First-principles data

[PBE] SmAgGa3 [I-4m2]: calculated band gap = 0.0 eV
[PBEsol] high tridymite (silica), under biaxial strain of +2% in the (0001) plane: electron effective mass m* = 0.57 mₑ [expt.: SiO2 (amorphous): electron mass = 0.5 m_e (film, tunnelling effective mass, thermally grown thin oxide, Fowler-Nordheim tunnelling)]
[optB88-vdW] chalcopyrite CdSnSb2, under biaxial strain of -1.5% in the (001) plane: calculated band gap = 0.0 eV
[LDA] Nb2TiVO8 [Pmmm]: spin polarisation in the vicinity of the Fermi level = 42.98 %, maximum spin magnetic moment on a single atom = 1.452 μB